Calculated properties

## NiV, thin (110)-oriented layer, about 9 Å thick ({100} on the underlying cubic axes)
GGA-PBEsol results
work function Φ: 4.40 eV

## PtTa (P4/nmm), neutral tantalum-on-platinum antisite defect (Ta_{Pt}), 32-atom cell
LDA results
DOS near EF (about ±0.4 eV): 0.629 states/eV per atom

## Au5Ta (P4/mmm)
EAM (force field) results
remark: doubtful: it relaxed to a cell whose proportions differ from the given one's by over 8%
minimum optical phonon frequency ω_min at the Γ point (imaginary modes negative): 31.99 cm-1

## BeCd3S2Te2 (Pm)
HSE results
cell volume per atom: 26.9 Å³ per atom